PtPd2Al(101) in No. 140, 6.7 Å film
functional: DFT-HSE06
theoretical band-gap energy: 0.00 eV

GeO in Pca21, sheet, 1 layer
functional: HSEsol
theoretical band-gap energy: 4.27 eV

Rb2CdF2Cl2 in I4/mmm, (100) surface, 4.6 Å film
functional: HISS
theoretical band-gap energy: 6.18 eV

CaScAu4(110) in No. 123, 10.1 Å film
functional: HISS
theoretical band-gap energy: 0.00 eV

CaSc2Pt3(110) in No. 123, 9.2 Å film
functional: DFT-HSE06
theoretical band-gap energy: 0.00 eV

CsPbTlCl6(11-20) in No. 149, 7.2 Å film
functional: DFT-HSE06
theoretical band-gap energy: 3.63 eV

Ti5VRh6 in Immm
functional: HISS
theoretical band-gap energy: 0.00 eV

La3Al4Ge2(010) in No. 12, 8.6 Å film
functional: DFT-HSE06
theoretical band-gap energy: 0.00 eV

La4Ni3PtSn2 in No. 8
functional: DFT-PBEsol
theoretical band-gap energy: 0.00 eV

HfSe2 in R-3m
functional: LDA+SOC
remark: doubtful: the gap is so narrow that the bands may be crossed or inverted
theoretical band-gap energy: 0.04 eV
lab value: HfSe2 (P-3m1): band gap = 1.1 eV

Sr2PtH6 in Cmce, (110) surface, 5.1 Å film
functional: DFT-HSE06
theoretical band-gap energy: 3.43 eV

Ta5Ru6Ni(001) in No. 71, 19.1 Å film
functional: BEEF-vdW
theoretical band-gap energy: 0.00 eV

BaIr2B2 in No. 139
functional: OFR2
theoretical band-gap energy: 0.00 eV

TaCoCuAl(110) in No. 216, 4.2 Å film
functional: DFT-HSE06
theoretical band-gap energy: 0.24 eV

Ca2MgSe3(100) in No. 71, 6.1 Å film
functional: DFT-HSE06
theoretical band-gap energy: 1.18 eV

Cu2TiTe3 in No. 11
functional: r2SCAN+D3(BJ)
theoretical band-gap energy: 0.00 eV

marcasite-type ruthenium dinitride
functional: DFT-PBEsol
theoretical band-gap energy: 0.00 eV

Y3Rh2NiIn3 in P-62m, (10-10) surface, 12.8 Å film
functional: DFT-r2SCAN
theoretical band-gap energy: 0.00 eV

TaPd6Zn in No. 123
functional: SOGGA
theoretical band-gap energy: 0.00 eV

La2ScAg(110) in No. 99, 10.0 Å film
functional: DFT-HSE06
theoretical band-gap energy: 0.00 eV

ZnInGa in No. 12
functional: HSE03+SOC
theoretical band-gap energy: 0.00 eV

MgY2Ga2(100) in No. 127, 14.6 Å film
functional: HISS+SOC
theoretical band-gap energy: 0.00 eV

Sr2AgAl(010) in No. 11, 11.6 Å film
functional: DFT (LDA)
theoretical band-gap energy: 0.00 eV

Ta6Fe7 in R-3m, (10-11) surface, 12.3 Å film
functional: optPBE-vdW
theoretical band-gap energy: 0.00 eV